Simulation summary

Q: What does DD-r²SCAN give for a Sn dopant on a Hf site (SnHf) in monoclinic HfO2 (#14) (net spin 0 μB at charge 0 and 1 μB at charge -1) (remark: one charge is never the lowest (negative U); the host also self-traps holes; such values missed their lab check)?
A: The vertical emission energy if radiative (hole capture at charge -1) is 3.90 eV.